DFT results

| Formula | Case | Theory | Remark | out-of-plane strain at the film center relative to bulk with the same in-plane lattice parameters [%] |
|---|---|---|---|---|
| P4mm PbZr₀.₅Ti₀.₅O₃(001) ferroelectric capacitor with LaO-terminated LaNiO₃(001) top and bottom electrodes in short circuit | 17 cation planes thick, ending in (Zr,Ti)O2, ordered alloy, cubic perovskite LaNiO3 strained to fit the film, abrupt single-domain model | r²SCAN+rVV10 | not checked against measurements; the electrode is strained by up to 5.1% | -1.3 |